Calculated properties

When TiS2 (A (low-temperature solid), P-3m1) is measured, the formation enthalpy is -407.1 kJ/mol, or -1.4064 eV/atom (298 K). PET-OMAD-S (machine-learned potential) gives cubic TiS2 in Fd-3m an enthalpy of formation of -1.35 eV per atom.

HISS predicts that a (110) slab of monoclinic Zn₂HgS₃ in No. 4 (3.8 Å thick film) has a calculated direct band gap of 3.710 eV.

DFT (r2SCAN) predicts that a Cl atom occupying a S lattice site (site 1 of 5) in monoclinic NaPS₃ in No. 11 (on 1 of 24 sublattice sites) has a net μ_spin per cell of 1 Bohr magnetons and a maximum site-projected spin moment of 0.212 Bohr magnetons.

PET-OMAD-S (machine-learned potential) gives monoclinic Sc₅GeSe₃S₂ in No. 8 a shear modulus (VRH average) of 46.59 GPa, a Hill Young's modulus EH of 114.8 GPa, a highest Gamma-point phonon wavenumber of the calculated cell of 294.4 1/cm, a mixing energy relative to Sc₅GeSe₅ and Sc₅GeS₅ in the C2/m structure of 4.918 meV atom⁻¹, a ν_VRH of 0.232 and a polycrystalline P-wave velocity of 5.498 km s⁻¹.

MVS predicts that a neutral vacant N site in trigonal Ti₄Si₂CN in No. 164 (calculated in a cell of 32 atoms) has a DOS within ~0.4 eV of EF of 0.451 states/eV per atom.

r2SCAN+rVV10 gives CuAl2-type Ta2Ni in I4/mcm a DOS within ~0.4 eV of EF of 0.833 states/eV per atom.

r2SCAN+D3(BJ)-ATM gives a Zr atom occupying an Y lattice site (next to 12 Y) in hexagonal Y₃Ca in No. 187 (on 1 of 27 sublattice sites) a DOS within ~0.4 eV of EF of 1.552 states/eV per atom.

DFT (PBEsol) predicts that a neutral vacant Mg site (11-fold site) in hexagonal Au₄Mg₆Sr in No. 187 (calculated in a cell of 33 atoms) has a DOS within ~0.4 eV of EF of 0.420 states/eV per atom.